DFT results

## ZnTiMoO6 (space group Pbcn)
evGW0 results
calculated band-gap energy: 4.26 eV

## Co4InGe3 (space group R3)
r²SCAN results
ρ: 8.96 g/cc
energy relative to the most stable decomposition products: 139 meV atom⁻¹
E_coh per atom: 4.06 eV per atom
density of states at the Fermi energy: 0.22 per eV per atom

## Na4SnGeBr2Cl6 (space group Cm)
r2SCAN+rVV10 results
ρ: 2.96 g/cc
energy relative to the most stable decomposition products: 39 meV atom⁻¹
E_coh per atom: 3.21 eV per atom

## LiErHg2 (space group Fm-3m), (331) surface
r²SCAN results
specific surface energy: 0.96 J/m²

## ZnAl5 (space group P63/mmc)
r²SCAN results
bulk modulus K: 93 GPa

## LiGa6Si (space group Imm2)
perturbation theory (r2SCAN) results
high-frequency dielectric constant used as input to AMSET: 17.9

## CsTa3O8 (space group R-3c), temperature: 300
r²SCAN results
r2SCAN Boltzmann-transport lattice thermal conductivity κ_l along the best-conducting direction at 300 K: 3.46 W/(m K)
mean κ_lat at 300 K with no phonon–isotope scattering (r2SCAN phonon BTE): 2.33 W/(m K)
proportion of heat-carrying phonon scattering due to four-phonon interactions in an r2SCAN BTE calculation at 300 K: 8.8 %
cutoff MFP giving half of the total lattice thermal conductivity at 300 K by the BTE with the r2SCAN meta-GGA: 50.0 nm
aa component of the lattice thermal conductivity tensor at 300 K (BTE with r2SCAN force constants): 1.77 W/(m K)
lattice contribution to the thermal conductivity along b at 300 K (Boltzmann transport, r2SCAN meta-GGA): 1.77 W/(m K)

## NaMgMn2GeAs (space group P4mm)
r²SCAN results
bulk modulus K: 54 GPa

## NbTc2Ge (space group Fm-3m)
r²SCAN results
E_f: -0.32 eV per atom

## Pt2Cu5Be5 (space group P4/nmm)
r²SCAN results
ratio of the second-largest to the largest principal plasma energy: 1
α_sol (flat surface): 17 %
visible light transmittance of a film 10 nm thick: 46 %
localised surface plasmon Q factor (−ε_1/ε_2) for 532 nm light: 1.77
reflectivity at 532 nm: 75 %
reflectance contrast between polarisations at 532 nm: 2 points

## Pb2AsS (space group R-3m)
r2SCAN+rVV10 results
E_f: -0.26 eV per atom

## Cs2CuTaSe4 (space group Fddd)
r²SCAN results
ρ: 4.97 g/cc
energy relative to the most stable decomposition products: -17 meV atom⁻¹
E_coh per atom: 4.10 eV per atom

## Sc2NbC3 (space group Immm)
r²SCAN results
net spin moment: 0.00 μB/atom

## hexagonal ZnIn2S4 (space group P-3m1)
HSE06 with spin-orbit coupling where it matters results
m_e*: 0.30 m_e

## ZnGa2SnP4 (space group I-4), temperature: 300
Boltzmann equation in r2SCAN results
r²SCAN-calculated mean κ_ph at 300 K: 47.8 W/(m K)
minimum over directions of the lattice thermal conductivity κ_l at 300 K from r2SCAN Boltzmann transport: 46.89 W/(m K)
ratio of maximum to minimum directional lattice thermal conductivity at 300 K from the Boltzmann transport equation with the r2SCAN functional: 1.03
average frequency-normalised phonon linewidth at 300 K (Boltzmann transport, r2SCAN): 0.46 %
coherence fraction κ_C/(κ_P + κ_C) at 300 K from r2SCAN BTE calculations: 0.16 %

## NaCa2C6S2 (space group R3m)
GGA-PBEsol results
E_f: -0.77 eV per atom